1. RbOsO4 (I41/a): DFT-r2SCAN shear modulus μ 9 GPa, elastic modulus (E) 25 GPa
2. CaBeGe (P63/mmc): DFT-r2SCAN shear modulus μ 53 GPa, elastic modulus (E) 124 GPa
3. KSe3 (No. 12): DFT-r2SCAN shear modulus μ 7 GPa, elastic modulus (E) 18 GPa
4. SiS2 (I-42d): DFT-r2SCAN shear modulus μ 4 GPa, elastic modulus (E) 10 GPa
5. Ca3YSi4 (No. 25): DFT-r2SCAN shear modulus μ 49 GPa, elastic modulus (E) 117 GPa
6. Ru2NbIn (No. 225): r²SCAN+rVV10 shear modulus μ 115 GPa, elastic modulus (E) 297 GPa
7. spinel nickel germanate: r²SCAN+U+rVV10 shear modulus μ 92 GPa, elastic modulus (E) 240 GPa
8. Hf2MoO6 (No. 2): r²SCAN+U shear modulus μ 115 GPa, elastic modulus (E) 297 GPa
9. SnBi (No. 225): r²SCAN+rVV10 shear modulus μ 25 GPa, elastic modulus (E) 64 GPa
10. Pt3AsTe (No. 166): r²SCAN+D4 shear modulus μ 29 GPa, elastic modulus (E) 78 GPa
11. Ho6Ni2Ga (No. 71): DFT-r2SCAN shear modulus μ 26 GPa, elastic modulus (E) 70 GPa
12. TiNb2MoC4 (No. 166): DFT-r2SCAN shear modulus μ 207 GPa, elastic modulus (E) 507 GPa